DFT results

P substituting for O in rutile stannic oxide (overall spin moment 1 μB when the defect charge is +4, 0 μB when it is +3) was studied in HISS (remark: it has rearranged away from the named sites; one charge is never the lowest (negative U); the same atoms are lower as another defect; an unsure charge correction; such barriers missed their lab check, and real ones can be far lower), where its classical h⁺ capture barrier (CCD curve crossing, q$_{initial}$ = +3) equals 1.78 eV.
A pair made of C substituting for Si and Al substituting for Si in β-trisilicon tetranitride (overall spin moment 1 μB when the defect charge is -2, 0 μB when it is -3) was studied in HSE06 hybrid DFT (remark: the pair isn't bound at some charges; such barriers missed their lab check, and real ones can be far lower), where its classical electron trapping barrier from configuration-coordinate potential energy curves, defect charge -2 before capture equals 0.11 eV, its electron capture barrier from Marcus theory (initial charge state -2) equals 0.07 eV and its activation barrier for capture of a hole at charge -3, Marcus model equals 1.10 eV.
Within DD-r2SCAN, Au substituting for Mg in rocksalt magnesia (overall spin moment 0 μB when the defect charge is +3, 1 μB when it is +2) (remark: such barriers missed their lab check, and real ones can be far lower) is found to have a classical h⁺ capture barrier (CCD curve crossing, q$_{initial}$ = +2) of 0.00 eV and an activation barrier for capture of a hole at charge +2, Marcus model of 0.00 eV.
Within r2SCAN meta-GGA, a pair made of O substituting for C and N substituting for C in 4H-carborundum (h and k C sites, moment 0 μB for q = +1 and 1 μB for q = 0, metastable structure for q = +1) (remark: one charge is never the lowest (negative U); from an extrapolated curve; such barriers missed their lab check, and real ones can be far lower) is found to have a classical electron trapping barrier from configuration-coordinate potential energy curves, defect charge +1 before capture of 0.16 eV, an electron capture barrier from Marcus theory (initial charge state +1) of 0.13 eV and an activation barrier for capture of a hole at charge 0, Marcus model of 0.84 eV.
Within DD-r2SCAN, an O self-interstitial in ordered Hf$_{0.5}$Zr$_{0.5}$O$_{2}$ (Pc, #7) (total spin moment of 0 μB in the +2 charge state and 1 μB in the +1 charge state, with a metastable structure in the +1 charge state) (remark: one charge is never the lowest (negative U); the carrier changes its orbital on the way; the host also self-traps holes; such barriers missed their lab check, and real ones can be far lower) is found to have a classical h⁺ capture barrier (CCD curve crossing, q$_{initial}$ = +1) of 0.17 eV.
Os on Ga's site in zinc-blende GaAs (F-43m) (net spin 0 μB at charge +1 and 1 μB at charge 0) was studied in HSE06 hybrid DFT (remark: from an extrapolated curve; such barriers missed their lab check, and real ones can be far lower), where its classical electron trapping barrier from configuration-coordinate potential energy curves, defect charge +1 before capture equals 0.31 eV.
Pt substituting for In in ZB indium(III) phosphide (overall spin moment 2 μB when the defect charge is +1, 3 μB when it is 0) was studied in r2SCAN meta-GGA (remark: the spin is unsure; from an extrapolated curve; such barriers missed their lab check, and real ones can be far lower), where its classical h⁺ capture barrier (CCD curve crossing, q$_{initial}$ = 0) equals 0.05 eV.
A pair made of a Li interstitial defect and Sn substituting for Hf in monoclinic hafnium dioxide (P2$_{1}$/c, #14) (overall spin moment 0 μB when the defect charge is +1, 1 μB when it is 0) was studied in r2SCAN meta-GGA (remark: one charge is never the lowest (negative U); the host also self-traps holes; such barriers missed their lab check, and real ones can be far lower), where its classical h⁺ capture barrier (CCD curve crossing, q$_{initial}$ = 0) equals 1.52 eV.
Within HSE06 hybrid DFT, an O self-interstitial in C-type yttrium(III) oxide (overall spin moment 0 μB when the defect charge is +2, 1 μB when it is +1) (remark: the carrier changes its orbital on the way; one vibration describes it poorly; the host also self-traps holes; such barriers missed their lab check, and real ones can be far lower) is found to have a classical h⁺ capture barrier (CCD curve crossing, q$_{initial}$ = +1) of 1.64 eV.
Within HISS, a pair made of a H interstitial defect and N substituting for O in β-gallia (O site with 3 Ga ligands, mean bond length 1.87 Å, net spin moment 1 μB when the charge is +1 and 0 μB when it is 0, metastable geometry at charge 0) (remark: one charge is never the lowest (negative U); such barriers missed their lab check, and real ones can be far lower) is found to have a classical electron trapping barrier from configuration-coordinate potential energy curves, defect charge +1 before capture of 0.15 eV and an electron capture barrier from Marcus theory (initial charge state +1) of 0.15 eV.
A pair made of a Zn monovacancy and W substituting for In in indium gallium zinc oxide (P2/m, #10) (ordered cation arrangement, at the In site with 6 O nearest neighbours, mean distance 2.19 Å, net magnetization 0 μB in charge state +1 and 1 μB in charge state 0) was studied in HISS (remark: such barriers missed their lab check, and real ones can be far lower), where its classical electron trapping barrier from configuration-coordinate potential energy curves, defect charge +1 before capture equals 0.00 eV, its electron capture barrier from Marcus theory (initial charge state +1) equals 0.00 eV, its classical h⁺ capture barrier (CCD curve crossing, q$_{initial}$ = 0) equals 1.29 eV and its activation barrier for capture of a hole at charge 0, Marcus model equals 1.07 eV.
Within HISS, N substituting for O in anatase titania (total spin moment of 1 μB in the +4 charge state and 2 μB in the +3 charge state, with a metastable structure in the +4 charge state) (remark: it has rearranged away from the named sites; one charge is never the lowest (negative U); the carrier changes its orbital on the way; one vibration describes it poorly; the host also self-traps holes; from an extrapolated curve; such barriers missed their lab check, and real ones can be far lower) is found to have a classical h⁺ capture barrier (CCD curve crossing, q$_{initial}$ = +3) of 0.00 eV and an activation barrier for capture of a hole at charge +3, Marcus model of 0.04 eV.